Calculated properties

Formula; Space group; System; Theory; Remark; Result
interstitial metal atom, Sc, in organosilicate low-k dielectric (SiCOH) with [CH3]/[Si] = 2/3; -; net charge +1, mean of per-cell minimum-energy sites; r2SCAN; "this method missed its lab check; the glass is a bond-switching model"; nearest-neighbor distance of Sc 1.86 Å
Ga1 In1 O4 Zn1; P2/m; Ga antisite on the Zn site next to a vacancy on the Zn sublattice, ordered-cation model, N↑ − N↓ equivalent to 1 μB at q = +2 and 0 μB at q = +1; HISS; "one charge is never the lowest (negative U); such values missed their lab check"; "photon energy of vertical emission on electron capture at charge +2, if radiative 0.76 eV; vertical optical ionization energy, electron to the conduction band, initial charge state +1 4.04 eV; vertical valence-band-to-defect transition energy, initial charge +2 3.29 eV"
V_O near the a-La2O3/a-SiO2 interface; -; 2.4 Å into the amorphous La2O3 from interface 1, total charge 0, reaction: the O vacancy + H2 → 2 H on its cations; r2SCAN+rVV10; "one path at one site in one model; the start was held apart, and is no minimum; a lower spin state wasn't relaxed; not checked against measurements"; relative energy of the initial state (zero: separated neutral site and H2 gas molecule) 0.04 eV
Hf1 O4 Zr1; Pc; substitutional Sc on the Hf site next to a vacancy on the O sublattice, O site, CN = 2 Hf + 2 Zr, ⟨d⟩ = 2.19 Å, M = 1 μB (q = 0) and 0 μB (q = -1), metastable geometry for q = 0; r2SCAN; such energies were too low in their lab check; "photon energy of vertical emission on electron capture at charge 0, if radiative 0.34 eV; vertical optical ionization energy, electron to the conduction band, initial charge state -1 2.02 eV"
hydroxyl-covered (0001) face of alpha-Al2O3 bearing 15.3 bridged OH groups per square nanometre; -; "C atom (in C4H10Ga; bonded to 3 H and C; one of 2 alike) of the adsorbed product of the step O-H* + GaEt3 → O-GaEt2* + C2H6, adsorbed at a surface density of 0.73 × 10¹⁴ per cm²"; HSE06 ΔSCF on r2SCAN+rVV10 geometries; "not checked against measurements; the product may have lower forms"; C 1s chemical shift ΔEb against C with 3 H and one C as neighbours in triethylgallium vapour -1.22 eV
vapor-phase reaction of SiH(CH3)3 with SiH3N(CH3)2 to form SiH(CH3)2(N(CH3)2) and SiH3CH3; -; -; r2SCAN-D4//ωB97X-D3(BJ); not checked against measurements; enthalpic barrier at 298 K from infinitely separated reactants along the singlet reaction path 185.4 kJ mol⁻¹
oxygen interstitial (O_i) in a-In-Ga-Zn-O with In:Ga:Zn = 1:3:6; -; at a site where it rests at charge 0 as a peroxide ion, with O bonded to Ga at 1.94 Å, Ga at 1.97 Å, Zn at 2.35 Å, and O bonded to Zn at 2.06 Å, Zn at 2.32 Å, Zn at 2.49 Å; r2SCAN; "a learned potential made the glass; not checked against measurements, and a related check on crystals missed; a single hole may be bound too weakly; one site in one model; a lower form of another sort isn't counted; the holes would rather be in the valence band"; double acceptor level (2-/1-) above Ev -0.31 eV
OH-on-Ga, H-on-As terminated GaAs(110) at one adsorbate per top atom; -; etch step *Ga + *OH + HCl(g) + H2O(g) → *Ga-Cl + H2O(g) + H2O(g) (HCl turning OH into H2O, with H2O as the proton's relay), surface area of 1.35 nm² per cell; HSE06-D3(BJ)//r2SCAN+rVV10; "not checked against measurements; the surface is metastable, as it has a lower form"; "coadsorption energy of the two molecules before reaction (negative = bound) -1.11 eV; reaction energy ΔE = E(separated products) − E(separated reactants) -0.36 eV; most favorable ΔEr among the sites examined, with reactants and products both at infinite separation -0.91 eV; energy of the adsorbed products relative to the separated reactants, before desorption -1.70 eV"
In1 P1; -; substitutional Cr on the In site, total magnetization (μB): 3 for q = 0, 4 for q = -1; DD-r2SCAN; such values missed their lab check; "photon energy of vertical emission on electron capture at charge 0, if radiative 0.36 eV; vertical optical ionization energy, electron to the conduction band, initial charge state -1 0.73 eV; classical (Franck-Condon) emission energy for radiative hole capture at charge -1 0.75 eV; vertical valence-band-to-defect transition energy, initial charge 0 1.12 eV"
Mo growth on Mo(111) by thermal ALD, half-cycle A: MoO2I2, half-cycle B: B2H6; -; doses: 10 Pa for 2 s then 100 Pa for 10 s, with 5 s purges; a mean-field microkinetic model on r2SCAN+rVV10//rev-vdW-DF2 (worse than guessing on published processes); "this model missed its lab check; a real surface may go on oxidising; saturation is unsure, as dense layers rebuild the surface; no growth of Mo, with solid B6O favoured; that may be false, as this functional puts deposition too far uphill"; net Mo gain per ALD cycle at a substrate temperature of 200 °C 0.00 atoms/nm²
rutile GeO2; P42/mnm; Al on Ge's site next to Al on Ge's site, charge -1, spin 1/2, about Cs symmetry, nucleus: Ge with 6 O at 1.84 to 1.97 Å, 1.97 Å from the atom with the most spin; DD-PBE0 on HSE06 geometries; the isotropic part lacks core polarization; "⁷³Ge isotropic HF parameter a 7.99 MHz; anisotropic ⁷³Ge hyperfine coupling constant b (A∥ = a + 2b) 0.31 MHz"
gas-phase conversion of Zr(OH)2F2 to Zr(OH)3F via protonolysis by H2O with release of HF; -; -; r2SCAN-D4//ωB97X-D3(BJ); the same calculation in ωB97M-V missed its lab check on transition metals' reaction enthalpies; heat of reaction ΔH at 298 K 56.0 kJ mol⁻¹
Mo1 P1; P-6m2; vacancy-mediated Be diffusion, replacing phosphorus, with a phosphorus-site vacancy as its partner; RPBE on r2SCAN geometries; the same calculation in r2SCAN missed its lab check; extrinsic diffusion activation energy (fixed vacancy concentration) 2.00 eV
InSb (F-43m) with Hg replacing 3.12% of the In atoms (4.5×10²⁰ cm⁻³); -; ordered neutral dopants, r2SCAN+rVV10 lattice parameters of the pristine host, spin-orbit coupling neglected; LAK on r2SCAN geometries; the same calculation in HSE06 missed its lab check; "upward shift of the absorption onset energy 0.326 eV; hole effective mass from the plasma frequency 0.378 m0; intraband plasma frequency 1.28 eV"
Mn substituting for Al at the coincidence interface of Al3Sc(111) with Ti-terminated TiN(111); -; substituting for Al 1.1 Å from the interface plane, one solute atom per 0.87 nm², matched at 1:4 surface cells, rotated by 0°, TiN strained by -3.4% and -3.4%; r2SCAN; "not checked against measurements; an idealized interface, with no sites tried inside the TiN"; impurity segregation energy with respect to a substitutional lattice site in bulk Al3Sc (negative if bound) 0.36 eV
wurtzite ZnO; P63mc; Re on Zn's site, net spin 1 μB at charge +4 and 2 μB at charge +3; HSE06; "an unsure charge correction; the carrier changes its orbital on the way; such barriers missed their lab check, and real ones can be far lower"; "Marcus activation energy for electron capture by the defect in charge state +4 0.54 eV; classical h⁺ capture barrier (CCD curve crossing, q_initial = +3) 0.21 eV; Eb (Marcus), hole capture, q = +3 0.20 eV"
rutile SnO2; -; substitutional C on the O site, total magnetization (μB): 0 for q = 0, 1 for q = -1; r2SCAN; "one charge is never the lowest (negative U); a lower electronic state was found; such values missed their lab check"; "Franck–Condon shift dFC in charge state 0, from the geometry of charge state -1 0.71 eV; SHR in charge state 0, from the geometry of charge state -1 17; effective phonon energy at charge 0, 0/-1 configuration coordinate 32 meV; Franck–Condon shift dFC in charge state -1, from the geometry of charge state 0 0.74 eV; SHR in charge state -1, from the geometry of charge state 0 17; effective phonon energy at charge -1, 0/-1 configuration coordinate 34 meV"
Ga-Zn-O in the amorphous phase (Ga:Zn at. ratio 5:1); -; "O atom (bonded to 3 Ga; 2.71 Å from the defect) at an O vacancy holding one H (charge -1; as H on metal; the missing O was bonded to 3 Ga; nearest metals Ga at 1.8 Å, Ga at 1.8 Å, Ga at 1.9 Å, Zn at 3.6 Å and Ga at 3.6 Å)"; LAK on r2SCAN geometries; "such values missed their lab check; a learned potential made the glass; metals trap two of the electrons"; ¹⁷O NMR quadrupolar coupling parameter C_Q 4.85 MHz
Nb(110) with 0.8 F/nm² on the terrace; -; etch step *NbO + *F → NbOF(g) (the Nb is an adatom, and takes F from the terrace), surface area of 1.23 nm² per cell; transition-state theory on r2SCAN+rVV10; "not checked against measurements; a higher saddle may lie on the way; the products lie above the transition state"; "lg(k/s⁻¹) for passage over the barrier at 25 °C 6.6; lg(k/s⁻¹) for passage over the barrier at 250 °C 9.2; lg(k/s⁻¹) for passage over the barrier at 600 °C 10.7"
amorphous indium gallium oxide (In:Ga = 1:5 in atomic ratio) with interstitial fluorine; -; site where it relaxes to a fluoride ion in the -1 charge state, F coordinated to Ga (1.83 Å) and In (2.15 Å), Fermi level at the CBM, relative to ½F2; r2SCAN; "a learned potential made the glass; not checked against measurements; one site in one model"; charged-state formation energy (q = -1) -3.22 eV
In-Zn-O in the amorphous phase (In:Zn at. ratio 1:5); -; "O atom (bonded to 1 In and 3 Zn; 2.85 Å from the defect) at interstitial H (charge -1; as H on metal; nearest metals Zn at 1.7 Å, Zn at 1.7 Å, Zn at 1.7 Å, Zn at 3.3 Å and Zn at 3.4 Å)"; HSE06 on r2SCAN geometries; "such values missed their lab check; a learned potential made the glass; usually not the lowest form at this charge"; ¹⁷O NMR quadrupolar coupling parameter C_Q -1.26 MHz
amorphous In-Ga-Zn oxide (In:Ga:Zn = 1:3:2); -; O atom (neighbours Ga at 1.86 Å (which has 4 O), Ga at 1.92 Å (5 O), In at 2.13 Å (5 O)), defect-free, quenched sample 7, 1 eV broadening, energy scale calibrated to ZnO's measured peak; r2SCAN with half a core hole; "not checked against measurements; a learned potential made the glass"; maximum cross section σ_max of the sole O K-edge absorption peak 1.95 Mb
the reaction Co(iPr-amd)* → Co(CH3CH(CH3)NC(CH2)NCH(CH3)CH3)* + H* on Co/Si-terminated CoSi2(110); -; iPr-amd: N,N'-diisopropylacetamidinate; r2SCAN+rVV10//rev-vdW-DF2; this method puts whole depositions too far uphill; reaction energy with each species adsorbed separately 0.34 eV
bare monoclinic HfO2(-111); -; ligand transfer O* + TaF5 → O-TaF4* + F*, which hands F to a top Hf atom (originally bonded to 6 O), 1.31 nm² cell; HSE06-D3(BJ)//r2SCAN+rVV10; "not checked against measurements; the ligand ends on another atom"; product energy relative to the isolated reactants, at the most favourable site found -3.68 eV